Calculated properties

| formula | space group | case | functional | remark | result |
|---|---|---|---|---|---|
| LaPdIn2 | Cmcm | r2SCAN structure, axes a < c < b | r²SCAN | - | G/A (ballistic) across (001) 0.408 ×10¹⁵ S/m²; G/A (ballistic) across (100) 0.401 ×10¹⁵ S/m²; G/A (ballistic) across (010) 0.402 ×10¹⁵ S/m²; G/A (ballistic) across (110) 0.416 ×10¹⁵ S/m²; G/A (ballistic) across (101) 0.415 ×10¹⁵ S/m²; G/A (ballistic) across (011) 0.433 ×10¹⁵ S/m² |
| orthorhombic Pd₂B | Pnnm | - | PBEsol | not checked against measurements | G/A (ballistic) across (001) 0.433 ×10¹⁵ S/m²; G/A (ballistic) across (100) 0.592 ×10¹⁵ S/m²; G/A (ballistic) across (010) 0.869 ×10¹⁵ S/m²; G/A (ballistic) across (110) 0.705 ×10¹⁵ S/m²; G/A (ballistic) across (101) 0.522 ×10¹⁵ S/m²; G/A (ballistic) across (011) 0.549 ×10¹⁵ S/m² |
| LiB | P63/mmc | - | LAK | not checked against measurements; the lattice has imaginary phonons at 295 K in one or more functionals | G/A (ballistic) across (0001) 0.764 ×10¹⁵ S/m²; G/A (ballistic) across (101̄0) 0.197 ×10¹⁵ S/m²; G/A (ballistic) across (112̄0) 0.201 ×10¹⁵ S/m²; G/A (ballistic) across (101̄1) 0.576 ×10¹⁵ S/m²; mean ballistic G/A, averaged over all planes 0.426 ×10¹⁵ S/m² |
| TaIrSi | Pnma | r2SCAN structure, axes b < a < c | PBEsol | - | G/A (ballistic) across (111) 0.182 ×10¹⁵ S/m² |
| LiPdGa2 | Fm-3m | r2SCAN structure | PBEsol | - | G/A (ballistic) across (001) 0.668 ×10¹⁵ S/m²; G/A (ballistic) across (110) 0.676 ×10¹⁵ S/m²; G/A (ballistic) across (111) 0.700 ×10¹⁵ S/m² |
| orthorhombic Pd₂Al | Pnma | r2SCAN cell and atomic positions, with c > a > b | LAK | - | G/A (ballistic) across (111) 0.610 ×10¹⁵ S/m² |
| orthorhombic CaNiGe₂ | Cmcm | r²SCAN geometry, c < a < b setting | PBEsol | - | G/A (ballistic) across (111) 0.622 ×10¹⁵ S/m² |
| orthorhombic Ni₃B | Pnma | r²SCAN geometry, c < a < b setting | r²SCAN | - | G/A (ballistic) across (001) 0.732 ×10¹⁵ S/m²; G/A (ballistic) across (100) 0.545 ×10¹⁵ S/m²; G/A (ballistic) across (010) 0.813 ×10¹⁵ S/m²; G/A (ballistic) across (110) 0.668 ×10¹⁵ S/m²; G/A (ballistic) across (101) 0.683 ×10¹⁵ S/m²; G/A (ballistic) across (011) 0.778 ×10¹⁵ S/m² |
| La3Pt2 | R-3 | r2SCAN structure | LAK | - | G/A (ballistic) across (0001) 0.281 ×10¹⁵ S/m²; G/A (ballistic) across (101̄0) 0.272 ×10¹⁵ S/m²; G/A (ballistic) across (112̄0) 0.273 ×10¹⁵ S/m²; G/A (ballistic) across (101̄1) 0.272 ×10¹⁵ S/m² |
| orthorhombic LaCoAl₄ | Pmma | r2SCAN-relaxed structure, b < c < a | r2SCAN + SOC | - | G/A (ballistic) across (111) 0.116 ×10¹⁵ S/m² |
| NaTl-type LiAl | - | r2SCAN lattice parameters and atomic positions | PBEsol | - | G/A (ballistic) across (001) 0.245 ×10¹⁵ S/m²; G/A (ballistic) across (110) 0.244 ×10¹⁵ S/m²; G/A (ballistic) across (111) 0.238 ×10¹⁵ S/m² |
| hexagonal Mg₃Pt | P6₃/mmc | r2SCAN lattice parameters and atomic positions | HSE06 | - | G/A (ballistic) across (0001) 0.685 ×10¹⁵ S/m²; G/A (ballistic) across (101̄0) 0.670 ×10¹⁵ S/m²; G/A (ballistic) across (112̄0) 0.655 ×10¹⁵ S/m²; G/A (ballistic) across (101̄1) 0.698 ×10¹⁵ S/m² |
| tetragonal Pd₅ZnP | P4/mmm | r2SCAN lattice parameters and atomic positions | r²SCAN | - | G/A (ballistic) across (001) 0.548 ×10¹⁵ S/m²; G/A (ballistic) across (100) 0.418 ×10¹⁵ S/m²; G/A (ballistic) across (110) 0.459 ×10¹⁵ S/m²; G/A (ballistic) across (101) 0.484 ×10¹⁵ S/m²; G/A (ballistic) across (111) 0.485 ×10¹⁵ S/m² |
| tetragonal SrHg₂In₂ | I4/mmm | r2SCAN lattice parameters and atomic positions | r2SCAN + SOC | - | G/A (ballistic) across (001) 0.333 ×10¹⁵ S/m²; G/A (ballistic) across (100) 0.516 ×10¹⁵ S/m²; G/A (ballistic) across (110) 0.497 ×10¹⁵ S/m²; G/A (ballistic) across (101) 0.507 ×10¹⁵ S/m²; G/A (ballistic) across (111) 0.492 ×10¹⁵ S/m² |
| Mo2CoB2 | Immm | - | HSE06 | not checked against measurements; this method has a lower state, which isn't used | G/A (ballistic) across (111) 0.731 ×10¹⁵ S/m²; mean ballistic G/A, averaged over all planes 0.727 ×10¹⁵ S/m² |
| orthorhombic MgPd₂ | Pnma | r2SCAN cell and atomic positions, with c > a > b | LAK | - | G/A (ballistic) across (111) 0.412 ×10¹⁵ S/m² |
| B19 AuCd | Pmma | - | LAK | not checked against measurements | G/A (ballistic) across (111) 0.795 ×10¹⁵ S/m²; mean ballistic G/A, averaged over all planes 0.807 ×10¹⁵ S/m² |
| delta-Ni₂Al₃ | - | r2SCAN lattice parameters and atomic positions | LAK | - | G/A (ballistic) across (0001) 0.402 ×10¹⁵ S/m²; G/A (ballistic) across (101̄0) 0.554 ×10¹⁵ S/m²; G/A (ballistic) across (112̄0) 0.550 ×10¹⁵ S/m²; G/A (ballistic) across (101̄1) 0.521 ×10¹⁵ S/m² |
| B33 ZrNi | - | r²SCAN geometry, a < c < b setting | PBEsol | the lattice has imaginary phonons at 295 K in one or more functionals | G/A (ballistic) across (001) 0.417 ×10¹⁵ S/m²; G/A (ballistic) across (100) 0.545 ×10¹⁵ S/m²; G/A (ballistic) across (010) 0.483 ×10¹⁵ S/m²; G/A (ballistic) across (110) 0.544 ×10¹⁵ S/m²; G/A (ballistic) across (101) 0.531 ×10¹⁵ S/m²; G/A (ballistic) across (011) 0.425 ×10¹⁵ S/m² |
| orthorhombic Y₃Pd₂Si₃ | Cmcm | crystal structure from r²SCAN, cell edges a, b, c in order of increasing length | HSE06 | - | G/A (ballistic) across (111) 0.255 ×10¹⁵ S/m² |
| tetragonal YRe₄Si₂ | P4₂/mnm | r2SCAN lattice parameters and atomic positions | HSE06 | - | G/A (ballistic) across (001) 0.515 ×10¹⁵ S/m²; G/A (ballistic) across (100) 0.308 ×10¹⁵ S/m²; G/A (ballistic) across (110) 0.288 ×10¹⁵ S/m²; G/A (ballistic) across (101) 0.487 ×10¹⁵ S/m²; G/A (ballistic) across (111) 0.464 ×10¹⁵ S/m² |
| orthorhombic Na₂Tl | C222₁ | r²SCAN geometry, a < c < b setting | PBEsol | - | G/A (ballistic) across (001) 0.0650 ×10¹⁵ S/m²; G/A (ballistic) across (100) 0.0690 ×10¹⁵ S/m²; G/A (ballistic) across (010) 0.0637 ×10¹⁵ S/m²; G/A (ballistic) across (110) 0.0680 ×10¹⁵ S/m²; G/A (ballistic) across (101) 0.0676 ×10¹⁵ S/m²; G/A (ballistic) across (011) 0.0658 ×10¹⁵ S/m² |
| orthorhombic ScIrGe | Pnma | r2SCAN cell and atomic positions, with c > a > b | PBEsol | - | G/A (ballistic) across (111) 0.190 ×10¹⁵ S/m² |
| orthorhombic RuSb | Pnma | r2SCAN cell and atomic positions, with c > a > b | HSE06 | - | G/A (ballistic) across (001) 0.501 ×10¹⁵ S/m²; G/A (ballistic) across (100) 0.504 ×10¹⁵ S/m²; G/A (ballistic) across (010) 0.653 ×10¹⁵ S/m²; G/A (ballistic) across (110) 0.635 ×10¹⁵ S/m²; G/A (ballistic) across (101) 0.472 ×10¹⁵ S/m²; G/A (ballistic) across (011) 0.652 ×10¹⁵ S/m² |
| YAu2 | I4/mmm | - | r²SCAN | not checked against measurements | G/A (ballistic) across (001) 0.491 ×10¹⁵ S/m²; G/A (ballistic) across (100) 0.437 ×10¹⁵ S/m²; G/A (ballistic) across (110) 0.450 ×10¹⁵ S/m²; G/A (ballistic) across (101) 0.457 ×10¹⁵ S/m²; G/A (ballistic) across (111) 0.458 ×10¹⁵ S/m²; mean ballistic G/A, averaged over all planes 0.471 ×10¹⁵ S/m² |
| hexagonal TlBi₂ | P6/mmm | r2SCAN lattice parameters and atomic positions | LAK | without dispersion, so weakly bound layers or chains may lie too far apart; the lattice has imaginary phonons at 295 K in one or more functionals | G/A (ballistic) across (0001) 0.714 ×10¹⁵ S/m²; G/A (ballistic) across (101̄0) 0.593 ×10¹⁵ S/m²; G/A (ballistic) across (112̄0) 0.621 ×10¹⁵ S/m²; G/A (ballistic) across (101̄1) 0.770 ×10¹⁵ S/m² |
| ScCu4Sn | F-43m | r2SCAN structure | LAK | the lattice has imaginary phonons at 295 K in one or more functionals | G/A (ballistic) across (001) 0.548 ×10¹⁵ S/m²; G/A (ballistic) across (110) 0.576 ×10¹⁵ S/m²; G/A (ballistic) across (111) 0.592 ×10¹⁵ S/m² |
| tetragonal BaCu₂Sb₂ | P4/nmm | r2SCAN lattice parameters and atomic positions | HSE06 | - | G/A (ballistic) across (001) 0.155 ×10¹⁵ S/m²; G/A (ballistic) across (100) 0.478 ×10¹⁵ S/m²; G/A (ballistic) across (110) 0.414 ×10¹⁵ S/m²; G/A (ballistic) across (101) 0.448 ×10¹⁵ S/m²; G/A (ballistic) across (111) 0.402 ×10¹⁵ S/m² |
| C14 LaOs₂ | - | r2SCAN lattice parameters and atomic positions | r2SCAN + SOC | - | G/A (ballistic) across (0001) 0.481 ×10¹⁵ S/m²; G/A (ballistic) across (101̄0) 0.493 ×10¹⁵ S/m²; G/A (ballistic) across (112̄0) 0.502 ×10¹⁵ S/m²; G/A (ballistic) across (101̄1) 0.520 ×10¹⁵ S/m² |
| tetragonal CsRh₂As₂ | I4/mmm | r2SCAN lattice parameters and atomic positions | HSE06 | - | G/A (ballistic) across (001) 0.0968 ×10¹⁵ S/m²; G/A (ballistic) across (100) 0.325 ×10¹⁵ S/m²; G/A (ballistic) across (110) 0.309 ×10¹⁵ S/m²; G/A (ballistic) across (101) 0.315 ×10¹⁵ S/m²; G/A (ballistic) across (111) 0.305 ×10¹⁵ S/m² |
| gamma-Nb₄N₃ | I4/mmm | r2SCAN lattice parameters and atomic positions | LAK | - | G/A (ballistic) across (001) 0.538 ×10¹⁵ S/m²; G/A (ballistic) across (100) 0.753 ×10¹⁵ S/m²; G/A (ballistic) across (110) 0.714 ×10¹⁵ S/m²; G/A (ballistic) across (101) 0.744 ×10¹⁵ S/m²; G/A (ballistic) across (111) 0.723 ×10¹⁵ S/m² |
| tetragonal Hf₃Ir₅B₂ | P4/mbm | r2SCAN lattice parameters and atomic positions | HSE06 | - | G/A (ballistic) across (001) 0.909 ×10¹⁵ S/m²; G/A (ballistic) across (100) 0.0610 ×10¹⁵ S/m²; G/A (ballistic) across (110) 0.0590 ×10¹⁵ S/m²; G/A (ballistic) across (101) 0.853 ×10¹⁵ S/m²; G/A (ballistic) across (111) 0.807 ×10¹⁵ S/m² |